DFT results

compound	space group	system	method	remark	result
4H-silicon carbide	-	vacancy on the Si sublattice complexed with a Ge substitutional on Si, ground-state configuration along the migration path	DFT (r2SCAN)	a rival form or path lies close; the pair may not be bound; not checked against measurements	relaxation volume (charge 0) -5.9 Å³
CoSi2	Fm-3m	fluorite-type structure, in biaxial tension in (110), equal strains in the plane, free along its normal	DFT (r2SCAN)	-	lowest phonon frequency (over a small supercell's wavevectors without the translations, negative if imaginary, at 4% biaxial strain) 0.90 THz
baddeleyite-type hafnia	-	interstitial Co	DD-RSH-CAM	a lower state may be missing; less sure for a partly filled d or f shell; a charge may not be stable; this method missed its lab check	transition level above valence band (+1/0) 5.85 eV; transition level below conduction band (+1/0) 0.93 eV; transition level above valence band (0/-1) 5.92 eV; transition level below conduction band (0/-1) 0.86 eV
palladium	Fm-3m, cubic	C_i migration, exposed to CH4 and H2 at 1 bar each, extrapolated from infinite dilution, ignoring compound formation	r2SCAN+rVV10 + harmonic transition-state theory on rescaled r2SCAN geometries and vibrations	the same calculation in r2SCAN missed its lab check on diffusivities; run without spin, though r2SCAN would give the crystal moments; beyond the dilute limit, so only a formal value	log10 of the permeability in atoms/(m s) (800 °C) 16.5
RuBr3⁺ formation from gas-phase RuClBr3 (e⁻ + RuClBr3 → RuBr3⁺ + Cl + 2e⁻)	-	-	CCSD(T)//ωB97X-D3(BJ)	not checked against measurements; some of this molecule's thresholds have a large triples correction; a ground state's spin is unsure	thermochemical threshold energy at 0 K 11.60 eV
CuAu-ordered GaAlAs2	-	interstitial Ag, ordered alloy	DD-RSH-CAM	the guest may have taken a host atom's site	distance from the Ag atom to its nearest neighbour, As (charge -1) 2.43 Å
thermal ALD of Rh on Rh(111) from RhH(CO)4, then HI, then H2	-	doses: 10 Pa for 2 s then 100 Pa for 10 s then 100 Pa for 10 s, with 5 s purges	a mean-field microkinetic model on RPBE//rev-vdW-DF2 (worse than guessing on published processes)	this model missed its lab check; the model has no sink for the precursor's carbon, so any that stays limits growth; unlimited, CVD-like growth from an endless supply of gas	net Rh growth per cycle (100 °C) 3200 atoms/nm²; net Rh growth per cycle (200 °C) 160000 atoms/nm²; net Rh growth per cycle (300 °C) 150000 atoms/nm²; net Rh growth per cycle (400 °C) 140000 atoms/nm²
MoAs2	C2/m	r2SCAN structure, axes b < c < a	LAK + Boltzmann transport with a constant mean free path	the same calculation in r2SCAN missed its lab check; a component's sign depends on the scattering that is assumed; so anisotropic that a polycrystal's value can lie far from the mean	ordinary weak-field Hall coefficient at 295 K (negative if electron-like) (averaged over directions) -1.33 ×10⁻¹⁰ m³/C
amorphous phase of In-Ga-Zn-O with 1:2:1 cation stoichiometry	-	Ga atom (with a share of the trapped electrons; neighbours O at 1.87, 1.87 and 1.91 Å; nearest metal In at 2.67 Å; 1.76 Å from the defect) at an O vacancy (charge 0; the missing O was bonded to 1 In, 2 Ga and 1 Zn; nearest metals In at 1.4 Å, Ga at 1.8 Å, Zn at 2.5 Å, Ga at 2.5 Å and Ga at 3.5 Å)	DFT (r2SCAN)	such values missed their lab check; a learned potential made the glass	quadrupole coupling C_Q of ⁷¹Ga 13.6 MHz; field-gradient asymmetry η 0.66
β-Si3N4(0001) surface with 6.0 NH2/nm² and 6.0 NH/nm²	-	reaction N-H* + Ta(NtBu)(NEt2)3 → N-Ta(NtBu)(NEt2)2* + HNEt2 (first ligand exchange), slab model with a 1.50 nm² lateral cell	transition-state theory on ωB97M-V//r2SCAN+rVV10	r2SCAN+rVV10 missed its lab check on barriers	log10 of the rate constant of crossing the barrier in s⁻¹ (from the adsorbed state, 100 °C) -5.4; log10 of the rate constant of crossing the barrier in s⁻¹ (from the adsorbed state, 200 °C) -1.5; log10 of the rate constant of crossing the barrier in s⁻¹ (from the adsorbed state, 300 °C) 0.9; log10 of the rate constant of crossing the barrier in s⁻¹ (from the adsorbed state, 400 °C) 2.7
tetragonal (P42/nmc) ZrO2:La with La at a cation-site fraction of 6.25% and compensating V_O at an O-site fraction of 1.56%	-	polar-phase (001) in-plane lattice, ε_∥ = -2%, this phase in its lowest-energy epitaxial orientation, single quasirandom Zr30La2O63 supercell	DFT (PBEsol)	the same calculation in r2SCAN+rVV10 missed its lab check; the tetragonal cell is distorted, and is tetragonal only on average; functionals disagree widely	mean static permittivity (at fixed strain) 62.9; static permittivity normal to the film (at fixed strain, with its fourfold axis along the film's normal) 22.0; lowest principal static permittivity (at fixed strain) 22.0; middle principal static permittivity (at fixed strain) 50.9; highest principal static permittivity (at fixed strain) 115.7
PH3 adsorbed on bare bixbyite Y2O3(111)	-	coverage 0.52 per nm², intact	rev-vdW-DF2//r2SCAN+rVV10	not checked against measurements	adsorption energy (negative if bound) -0.57 eV
Si-O bond breaking by H3PO4 in the water-solvated Si(CH3)(OH)2-OH cluster model of a low-permittivity organosilicate	-	associative attack at 1 molar etchant, with 3 more water molecules included explicitly	LC-ωPBE-D3(BJ)/SMD//B3LYP-D4	this method missed its lab check; the change with temperature is unreliable	log10 of the Eyring rate per bond in s⁻¹ (80 °C, 1 mol/L of etchant) 0.1; log10 of the Eyring rate per bond in s⁻¹ (160 °C, 1 mol/L of etchant) 0.5
amorphous In-Ga-Zn oxide (In:Ga:Zn = 4:1:1)	-	In atom (with a share of the trapped electrons; neighbours O at 2.16, 2.23, 2.37 and 2.38 Å; nearest metal In at 2.97 Å; 3.39 Å from the defect) at interstitial H (charge -1; as a hydroxyl; nearest metals In at 2.4 Å, Zn at 2.6 Å, In at 2.8 Å, In at 2.8 Å and In at 3.1 Å)	DFT (r2SCAN)	a learned potential made the glass; metals trap two of the electrons, and in HSE06 such forms are almost never as stable as charge +1; includes a lasting rearrangement of the glass	gain of s electrons in the atom's sphere (relative to the same atom without the defect) 0.17
MoF4/β-Mo2N(001) (mixed Mo/N termination)	-	-	detailed balance with unit sticking on RPBE//rev-vdW-DF2	the same calculation in rev-vdW-DF2 missed its lab check on binding energies	log10 of the desorption rate constant in s⁻¹ (200 °C) -18.0; log10 of the desorption rate constant in s⁻¹ (300 °C) -11.4; log10 of the desorption rate constant in s⁻¹ (400 °C) -6.8
nitrogen-on-oxygen substitutional defect in amorphous indium-gallium-zinc oxide (In:Ga:Zn molar ratio of 2:3:1)	-	oxygen site, original nearest neighbors: Ga 1.87 Å, In 2.12 Å, In 2.14 Å	DD-PBE0	a learned potential made the glass; not checked against measurements, and a related check on crystals missed; one site in one model	transition level below conduction band (+1/-1) 1.14 eV; transition level above valence band (+1/-1) 2.54 eV